1. MoSeTe (P3m1, #156): PET-OMat-S+D3(BJ) (machine-learned potential) energy relative to the P-6m2 order with 0% unlike pairs 0.872 meV/atom